Calculations on GaP (F-43m) with Si on 6.25% of the P sites (1.5×10²¹ cm⁻³) (periodic array of neutral dopants, at the undoped r2SCAN lattice, no spin-orbit coupling) with DFT-r2SCAN (remark: not checked against measurements; the mass is rough, as the band is strongly mixed) yield a v_doped/v_undoped (band velocity at the Fermi surface, supercell folding corrected) of 1.02.